Calculations on a (0001)-oriented surface of hexagonal PdAg₃ (space group P6₃/mmc) (thickness t = 11.6 Å) with HSE06 (remark: doubtful) yield a D(E) averaged from about 0.2 eV below to about 0.2 eV above EF of 0.233 states/eV per atom.

Calculations on a (111) film of La6CSb2 (about 12 Å thick (on the ordered crystal's own axes), with Y for the outermost La) with PBEsol+SOC yield a D(E) averaged from about 0.2 eV below to about 0.2 eV above EF of 1.131 states/eV per atom.

Calculations on a (101̄0)-oriented surface of MgZn2-type ScTc₂ (thickness t = 9.0 Å) with WC yield a D(E) averaged from about 0.2 eV below to about 0.2 eV above EF of 0.875 states/eV per atom.

With r2SCAN, we obtain for a (110)-oriented surface of tetragonal Cu₂STe (space group I4̄2d) (thickness t = 5.8 Å) a D(E) averaged from about 0.2 eV below to about 0.2 eV above EF of 0.663 states/eV per atom.

Calculations on a (110)-oriented surface of cubic SrCaAuAg (space group F4̄3m) (thickness t = 10.5 Å) with MS0 (remark: doubtful) yield a D(E) averaged from about 0.2 eV below to about 0.2 eV above EF of 0.754 states/eV per atom.

Calculations on a (100)-oriented surface of monoclinic KAgF₅ (space group C2/m) (thickness t = 8.5 Å) with mBEEF yield a D(E) averaged from about 0.2 eV below to about 0.2 eV above EF of 0.070 states/eV per atom.

With MS0, we obtain for a (110)-oriented surface of orthorhombic Hf₂InB₂ (space group Cmmm) (thickness t = 9.1 Å) a D(E) averaged from about 0.2 eV below to about 0.2 eV above EF of 0.366 states/eV per atom.

Calculations on the (110) surface of MgSc3Ru2 (space group P4/mmm) (4.5 Å film) with HISS (remark: doubtful) yield a D(E) averaged from about 0.2 eV below to about 0.2 eV above EF of 0.636 states/eV per atom.

Calculations on a (110)-oriented surface of orthorhombic MnFe₂Ni₃ (space group Amm2) (thickness t = 7.4 Å) with r2SCAN yield a D(E) averaged from about 0.2 eV below to about 0.2 eV above EF of 0.704 states/eV per atom, a spin polarization ratio near the Fermi energy of -54.35 % and a max. atomic spin moment ms of 4.055 Bohr magnetons.

With HISS, we obtain for a thin (100)-oriented layer of Y₂GaSi₂ (thickness t ≈ 8 Å (ordered-cell indices), La substitution at the outermost Y sites) a D(E) averaged from about 0.2 eV below to about 0.2 eV above EF of 0.446 states/eV per atom.

Calculations on a (100)-oriented surface of tetragonal Hf₂PdCu₂ (space group P4/mbm) (thickness t = 6.8 Å) with OFR2 yield a D(E) averaged from about 0.2 eV below to about 0.2 eV above EF of 0.906 states/eV per atom.

With PBEsol, we obtain for SrAg2GeSi (space group I4mm) a D(E) averaged from about 0.2 eV below to about 0.2 eV above EF of 0.296 states/eV per atom, a polycrystalline shear modulus in the Voigt-Reuss-Hill approximation of 42.73 GPa, an aggregate Young's modulus Y (VRH) of 108.5 GPa, an elastic modulus C11 of 137.6 GPa, an elastic modulus C12 of 28.45 GPa and an elastic modulus C13 of 60.47 GPa.

Calculations on a (110) film of Mg3Zn2In (about 9 Å thick (on the ordered crystal's own axes)) with WC (remark: doubtful) yield a D(E) averaged from about 0.2 eV below to about 0.2 eV above EF of 0.473 states/eV per atom.

With LDA, we obtain for a (010)-oriented surface of orthorhombic MgRuIn₂ (space group Cmcm) (thickness t = 10.5 Å) a D(E) averaged from about 0.2 eV below to about 0.2 eV above EF of 0.384 states/eV per atom.

Calculations on a (100)-oriented surface of tetragonal BaRuIrGe₂ (space group I4̄m2) (thickness t = 4.3 Å) with vdW-DF2 (remark: doubtful) yield a D(E) averaged from about 0.2 eV below to about 0.2 eV above EF of 0.854 states/eV per atom.

Calculations on a (100)-oriented surface of tetragonal CaRuNiSi₂ (space group I4̄m2) (thickness t = 5.9 Å) with HSE06 yield a D(E) averaged from about 0.2 eV below to about 0.2 eV above EF of 0.424 states/eV per atom.

Calculations on rhombohedral Ag₄In (space group R3̄m) with HSEsol (remark: doubtful) yield a D(E) averaged from about 0.2 eV below to about 0.2 eV above EF of 0.233 states/eV per atom.

With AM05, we obtain for a (110) film of RhCu4Al5 (about 9 Å thick ({310} on the underlying cubic axes), with Co for the outermost Cu) a D(E) averaged from about 0.2 eV below to about 0.2 eV above EF of 0.484 states/eV per atom.

With HSE03+SOC, we obtain for the (100) surface of Nb2W2Mo3 (space group C2/m) (5.0 Å film) a D(E) averaged from about 0.2 eV below to about 0.2 eV above EF of 1.030 states/eV per atom.

With PBEsol, we obtain for a (110)-oriented surface of tetragonal Sc₅Pd₄Al (space group P4/mmm) (thickness t = 7.0 Å) a D(E) averaged from about 0.2 eV below to about 0.2 eV above EF of 0.722 states/eV per atom.

With r2SCAN, we obtain for a (101̄1)-oriented surface of rhombohedral Co₂CuSn₄ (space group R3̄m) (thickness t = 3.5 Å) (remark: doubtful) a D(E) averaged from about 0.2 eV below to about 0.2 eV above EF of 0.779 states/eV per atom.

Calculations on the (100) surface of La3Zn2Ga (space group Cmmm) (7.8 Å film) with mBEEF (remark: doubtful) yield a D(E) averaged from about 0.2 eV below to about 0.2 eV above EF of 0.759 states/eV per atom.

With mTASK, we obtain for a (101)-oriented surface of tetragonal Ru₂CoAl₃ (space group P4/mmm) (thickness t = 13.9 Å) (remark: doubtful: the cells may be in different spin or electronic states, so their differences needn't come from the stated change) a D(E) averaged from about 0.2 eV below to about 0.2 eV above EF of 0.647 states/eV per atom.

With LDA, we obtain for a thin (110)-oriented layer of ZrRhCuIn (~9 Å thick) a D(E) averaged from about 0.2 eV below to about 0.2 eV above EF of 0.697 states/eV per atom.